First-principles data

* aqueous cleavage of the Hf-N bond of Hf(NH2)3-NHHf(NH2)3 (a cluster model of a nitrogen-rich nitride of Hf) by F⁻, 3 further explicit waters, etchant at 1 mol/L, a path on which the metal first binds the new group: LC-ωPBE-D3(BJ)/SMD//B3LYP-D4 (remark: this method missed its lab check; the change with temperature is unreliable; the metal has fewer neighbors than in many solids, so may react far more easily than its film; the metal may hold too few waters; ωB97M-V's barriers on metals are below measured ones; forms with a further bridge, which can be much lower, were left out) log10 of the Eyring rate per bond in s⁻¹ (80 °C, 1 mol/L of etchant) 7.8
* aluminum (Fm-3m), Rh on a lattice site (RhAl): RPBE + defect scattering theory residual resistivity in the dilute limit 3.77 μΩ cm per at.%
* the reaction cyclo[C(C)CHCHCHCH]* + O* → cyclo[C(C)CCHCHCH]* + OH* on Ir(211): rev-vdW-DF2 (remark: not checked against measurements) reaction energy (each species adsorbed separately) 0.25 eV
* tetragonal polymorph of HfO2 (P42/nmc) with 3.12% of its cation sites taken by Ca and 6.25% by Nb, stress-free, one quasi-random Hf29Nb2CaO64 cell: DFT (PBEsol) (remark: not checked against measurements; the tetragonal cell is distorted, and is tetragonal only on average) mean optical permittivity 5.26
* a shorted capacitor of polar (Pca21) Hf0.5Zr0.5O2 (001) between Mo(110) electrodes, 10 cation planes thick, ordered alloy, bcc Mo strained to fit the film, abrupt single-domain model, polarization counted from cubic fluorite: r2SCAN+rVV10 (remark: not checked against measurements) out-of-plane zero-field polarization of the structure in the film's middle (counted from cubic fluorite) 53.8 μC/cm², electric displacement field in the film's middle 53.4 μC/cm², out-of-plane strain in the film's middle (relative to the bulk at the same in-plane lattice) 0.0 %, mean out-of-plane polar cation-anion offset in the bulk 0.29 Å
* gas-phase ligand-exchange TS for Nb(CH3)3Cl2 + AlH3 → NbH(CH3)2Cl2 + AlH2(CH3), singlet path: ωB97X-D3(BJ) Nb-C distance (breaking bond) 2.22 Å, Nb-C Mayer bond order (breaking bond) 0.87, Al-H distance (breaking bond) 1.82 Å, Al-H Mayer bond order (breaking bond) 0.24, Nb-H distance (forming bond) 1.74 Å, Nb-H Mayer bond order (forming bond) 0.69
* the reaction CH3CH2CH2CH3* → CH3CH2CH2CH2* + H* on Mo/Si-terminated tetragonal MoSi2(110): rev-vdW-DF2 C-H distance in the transition state (breaking bond) 1.74 Å, magnitude of the transition state's imaginary frequency (rigid slab) 656 cm-1, net Bader charge on the adsorbate in the transition state -0.50 e, zero-point correction to the forward barrier -0.12 eV
* CsCl-type RhAl(110) / NaCl-type TaN(111) (7 atomic planes, Ta-terminated) / CsCl-type RhAl(110) junction, listed from the bottom up, matched at 8:12:8 surface cells, strained by up to 2.9%, each crystal's close-packed rows turned from the last one's by 7° then 7°: r2SCAN meta-GGA (remark: an idealized interface; a layer is distorted or partly rebuilt) interlayer spacing (between the TaN and the upper RhAl) 2.37 Å, shortest N-Al distance (between the TaN and the upper RhAl) 3.77 Å, shortest N-Rh distance (between the TaN and the upper RhAl) 3.52 Å, shortest Ta-Al distance (between the TaN and the upper RhAl) 2.69 Å, shortest Ta-Rh distance (between the TaN and the upper RhAl) 2.53 Å
* interstitial H in amorphous In-Zn-O with an In/Zn atomic ratio of 1/1, 162-atom sample no. 6: r2SCAN meta-GGA (remark: a learned potential made the glass; the activation energy is too high, to judge by measurements) long-range migration barrier from the deepest site (charge +1) 1.18 eV
* N(CH3)2 adsorbate on Mo(111): r2SCAN+rVV10//rev-vdW-DF2 (remark: the same calculation in rev-vdW-DF2 missed its lab check) formation energy (against CH4(g), NH3(g) and H2(g)) 0.58 eV
* gas-phase dissociative electron attachment e⁻ + WCp2H → WCpH⁻ + Cp: ωB97M-V//ωB97X-D3(BJ) (remark: not checked against measurements) thermochemical threshold energy at 0 K 4.63 eV
* Ga2O3 in the amorphous phase, O atom (bonded to 3 Ga; 3.06 Å from the defect) at an O vacancy (charge 0; the missing O was bonded to 3 Ga; nearest metals Ga at 1.1 Å, Ga at 1.7 Å, Ga at 2.6 Å, Ga at 3.1 Å and Ga at 3.5 Å): r2SCAN meta-GGA (remark: such values missed their lab check; a learned potential made the glass) quadrupole coupling C_Q of ¹⁷O 5.75 MHz, field-gradient asymmetry η 0.24
* polar orthorhombic (Pca21) HfO2 with Y on 6.25% of the cation sites and Nb on 6.25% of the cation sites, (001) film at -2% biaxial strain, one quasi-random Hf28Y2Nb2O64 cell, single domain, axis 1 the long one and 3 along the polarization as counted from fluorite: DFT (PBEsol) (remark: not checked against measurements) elastic constant C11 446 GPa, elastic constant C22 400 GPa, elastic constant C33 409 GPa, elastic constant C23 150 GPa, elastic constant C13 144 GPa, elastic constant C12 196 GPa
* fluorinated bixbyite In2O3(111), 3.4 bridging F nm⁻², after 2.3 O nm⁻² were each replaced by 2 F, 1.78 nm² cell: r2SCAN+rVV10 (remark: a rebuilt layer, which a real surface needn't reach; from a provisional projection) mean ICOHP of the intact back bonds to F, O before the modification (surface In bonded to 1 F of the added atoms) -3.49 eV, mean ICOHP of the intact back bonds to F, O after the modification (surface In bonded to 1 F of the added atoms) -3.51 eV
* Al2O3, recoiling O atom, corundum structure, bonded to 4 Al, 190-atom cell at 0 K, kicked about 3° off [10-10], 39° from pointing at a bonded neighbour, on a line that passes 0.2 Å from the O atom 2.9 Å ahead, one trajectory after a recoil of 56.3 eV: r2SCAN molecular dynamics kinetic energy of the struck atom (at 2.59 fs) 51.25 eV, kinetic energy of the struck atom (at 3.91 fs) 45.22 eV, kinetic energy of the struck atom (at 5.78 fs) 39.68 eV, kinetic energy of the struck atom (at 8.32 fs) 34.10 eV, kinetic energy of the struck atom (at 12.29 fs) 20.96 eV, kinetic energy of the struck atom (at 18.98 fs) 10.52 eV
* a-Si3N4 with 4.3 NH2/nm² and 4.3 NH/nm², surface N atom (bonded to 3 Si, and to Hf of the adsorbate; 1.5 Å below the adsorbate-free surface's top heavy atom) beside intact adsorbed HfBr4, coverage 0.86 per nm²: r2SCAN on r2SCAN+rVV10 geometries (remark: one small patch, and a learned potential made the glass; the surface is metastable, as it has a lower form; at best metastable, as a reacted form is lower) Bader charge of N (ground state) -2.23 e, Bader charge of N (with the core hole, counting its charge) -1.72 e
* amorphous In-Ga-Zn-O (In:Ga:Zn = 5:1:3), O atom (bonded to 3 In and 1 Zn at 1.97 to 2.28 Å), defect-free, quenched sample 4: LAK on r2SCAN geometries (remark: such values missed their lab check; a learned potential made the glass) quadrupole coupling C_Q of ¹⁷O 2.30 MHz
* substitutional Si on the Al site at the Σ5(210)[001] symmetric tilt grain boundary of CsCl-type RuAl, 2.51 solute atoms per nm²: r2SCAN + Landauer transport (remark: this method missed its lab check on pure metals' clean boundaries; may not be converged) specific resistance added to the clean boundary's 0.26 fΩ m², specific resistance 2.07 fΩ m², mean electron reflection probability 73.4 %, Landauer conductance per area 0.3551 ×10¹⁵ S/m²
* diamond cubic Si (Fd-3m), interstitial W, charge +1, spin 1/2, about C3v symmetry, nucleus: W with 10 Si at 2.43 to 2.79 Å, part of the defect and with the most spin: DD-PBE0 on HSE06 geometries (remark: transition-metal guests' couplings missed their lab check; sensitive to the k-mesh; rough, as it's sensitive to the k-mesh; the orbital term is left out, and may be large; the isotropic part lacks core polarization) axial ¹⁸³W hyperfine coupling b (A∥ = a + 2b) 7.49 MHz
* low-density a-InGaZnO4 model with ρ = 5.53 g·cm⁻³, O atom (neighbours Ga at 1.92 Å (which has 4 O), Zn at 1.98 Å (4 O), In at 2.27 Å (4 O), In at 2.33 Å (6 O); 3.16 Å from the defect) at an O vacancy (charge +1; the missing O was bonded to 1 In, 1 Ga and 1 Zn; nearest metals In at 2.3 Å, Zn at 2.3 Å, Ga at 2.6 Å, Zn at 3.2 Å and Zn at 3.4 Å): r2SCAN meta-GGA (remark: not checked against measurements; a learned potential made the glass; it may ionize in a larger cell) isotropic ¹⁷O hyperfine coupling -74.4 MHz, principal ¹⁷O hyperfine value (smallest in size) -67.2 MHz, principal ¹⁷O hyperfine value (middle in size) -67.3 MHz, principal ¹⁷O hyperfine value (largest in size) -88.9 MHz
* wurtzite Al0.67Sc0.33N with 8.33% Y on the cation sublattice, (0001) film at +3% biaxial strain, one quasi-random Al28Sc16Y4N48 cell, single domain: r2SCAN meta-GGA (remark: not checked against measurements) elastic constant C11 257 GPa, elastic constant C12 131 GPa, elastic constant C13 126 GPa, elastic constant C33 138 GPa, elastic constant C44 117 GPa
* a free-standing (110) film of 3 cation layers cut from cubic (fluorite, Fm-3m) CeO2, bare: r2SCAN+rVV10 (remark: not checked against measurements) mean cation Bader charge in cation layer 1 (counted from the surface, mean of both faces) 2.31 e, mean cation Bader charge in cation layer 2 (counted from the surface, mean of both faces) 2.38 e
* sinoite (disilicon dinitride oxide), H in an interstitial position (H_i), net spin 0 μB at charge +1 and 1 μB at charge 0: HISS (remark: a lower electronic state was found; one charge is never the lowest (negative U); the carrier changes its orbital on the way; one vibration describes it poorly; such barriers missed their lab check, and real ones can be far lower) classical capture barrier from the configuration-coordinate curves (hole capture at charge 0) 0.08 eV
* Al/Rh-terminated RhAl(110) with adsorbed CHCHCC: rev-vdW-DF2 shortest bond from adsorbate C to surface Rh 1.99 Å, shortest bond from adsorbate C to surface Al 2.18 Å, longest C-C bond length within the adsorbate 1.43 Å, C-H bond length within the adsorbate 1.10 Å
* OH-terminated amorphous SiO2 (4.1 OH nm⁻²), reaction [C2H3O2]* + Ru(EtCp)(dmpd) → dmpd* + [C2H3O2]Ru(EtCp)* (Ru(EtCp)(dmpd) = (2,4-dimethylpentadienyl)(ethylcyclopentadienyl)ruthenium) at a full inhibitor layer of acetic acid (bound by AcOH + OH* → C2H3O2* + H2O; 3.4 per nm²), 1.45 nm² cell: ωB97M-V//r2SCAN+rVV10 (remark: not checked against measurements; a higher saddle may lie on the way; from a constrained structure, not a true saddle; one patch of a glass that a learned potential made; the slab has a lower form) transition-state energy (relative to the separated reactants) 2.15 eV
* Ta_Ni in NiAl(110) (Al/Ni-terminated, site depth 2.1 Å): rev-vdW-DF2 (remark: this method missed its lab check on pure metals) substitution energy (Ta taken from solid Ta, Ni returned to ferromagnetic solid Ni) 2.40 eV, segregation energy (from the like site 4.2 Å deep, negative if this site is favored) -0.21 eV
* H3O⁺-assisted cleavage of the Si–N bond of SiF3-N(SiH3)2 (a Si3N4 model cluster) by H3PO4 in water, 3 further explicit waters, etchant at 1 mol/L, its parts already together, associative path: ωB97M-V/SMD//B3LYP-D4 (remark: this method missed its lab check) Gibbs energy of the reactant complex relative to the separated reactants (25 °C) 27.2 kJ/mol, Gibbs energy of the first transition state relative to the separated reactants (Si-O forms, 25 °C) 31.0 kJ/mol, Gibbs energy of the first intermediate relative to the separated reactants (adduct, 25 °C) 18.9 kJ/mol, Gibbs energy of the second transition state relative to the separated reactants (H transfer, 25 °C) 35.4 kJ/mol, Gibbs energy of the second intermediate relative to the separated reactants (adduct, 25 °C) 15.5 kJ/mol, Gibbs energy of the third transition state relative to the separated reactants (Si-N breaks, 25 °C) 29.7 kJ/mol
* monoclinic (P21/c) HfO2, clamped to the polar phase's (111) plane at -2% biaxial strain, in its own lowest orientation: r2SCAN+rVV10 (remark: the monoclinic phase is strongly distorted) mean Bader charge of Hf 2.73 e, mean Bader charge of O -1.36 e
* an isolated pair of neutral Tc and Pd atoms, lowest electronic state found, classical scattering by the repulsive part of the potential, by centre-of-mass energy: scalar-relativistic Hartree-Fock (remark: not checked against measurements) momentum-transfer cross section (at 100 eV) 4.68 Å², momentum-transfer cross section (at 300 eV) 3.06 Å², momentum-transfer cross section (at 1000 eV) 1.80 Å², momentum-transfer cross section (at 3000 eV) 0.982 Å²
* gaseous Ni(NH2)2⁺, cation of: diamidonickel: ωB97M-V//ωB97X-D3(BJ) (remark: a ground state's spin is unsure; spin-contaminated) ground-state spin multiplicity 2
* production of CF3⁻ plus PH by dissociative attachment of a free electron to vapor-phase PH(CF3): r2SCAN-D4//ωB97X-D3(BJ) (remark: not checked against measurements) thermochemical threshold energy at 0 K 1.19 eV
* gas-phase GeH(OH) fragmentation yielding GeH and OH: r2SCAN-D4//ωB97X-D3(BJ) (remark: not checked against measurements) bond dissociation energy at 0 K 4.22 eV